Crystal & Space group & Theory & Average volume per atom [A^3/atom] \\
\hline
AlIn3Ga6P10 & P1, No. 1 & HSE06 & 21.9 \\